Within PBEsol, MgTiIrGa (F4̄3m) is found to have a hole effective mass (harmonic mean over directions) of 0.706 mₑ, a shear modulus (VRH average) of 61.04 GPa, a Young's modulus E in the Hill approximation of 162.7 GPa, a C11 of 191.3 GPa and a C12 of 146.8 GPa.
NaInGeF6 (P312) was studied in r2SCAN, where its hole effective mass (harmonic mean over directions) equals 1.498 mₑ.
Within PBEsol, Zn₃Zr₂TiN₆ (C2/m) is found to have a hole effective mass (harmonic mean over directions) of 0.537 mₑ, a shear modulus (VRH average) of 69.33 GPa, a Young's modulus E in the Hill approximation of 177.8 GPa, a Voigt-Reuss-Hill Poisson ratio ν_VRH of 0.282 and a longitudinal wave velocity of the polycrystalline aggregate of 5.948 km/s.
In₂Al₅Sb₇ (R3m) was studied in AM05, where its hole effective mass (harmonic mean over directions) equals 0.149 mₑ.
ScGaAlN₃ (P6₃mc) was studied in PBEsol, where its hole effective mass (harmonic mean over directions) equals 0.787 mₑ, its shear modulus (VRH average) equals 73.55 GPa, its Young's modulus E in the Hill approximation equals 193.2 GPa, its C11 equals 290.4 GPa and its C12 equals 117.5 GPa.
Within LDA, Cd5SSe4 (I-4m2) is found to have a hole effective mass (harmonic mean over directions) of 0.125 mₑ.
Within vdW-DF-cx, Al6WO12 (R-3) (remark: doubtful) is found to have a hole effective mass (harmonic mean over directions) of 0.987 mₑ.
Within r2SCAN, CdHg3Zn2Se6 (P1) (remark: doubtful: the gap is so narrow that the bands may be inverted) is found to have a hole effective mass (harmonic mean over directions) of 0.082 mₑ.
BaSrCaWO₆ (I4̄) was studied in PBEsol (remark: doubtful), where its hole effective mass (harmonic mean over directions) equals 4.237 mₑ.
Within r2SCAN, CsNa2LaCl6 (R3) (remark: doubtful) is found to have a hole effective mass (harmonic mean over directions) of 3.021 mₑ.
Within r2SCAN, Sn₂TiO₄ (P3̄m1) is found to have a hole effective mass (harmonic mean over directions) of 1.522 mₑ.
Within EV93, B2NP (Pmn21) is found to have a hole effective mass (harmonic mean over directions) of 0.366 mₑ.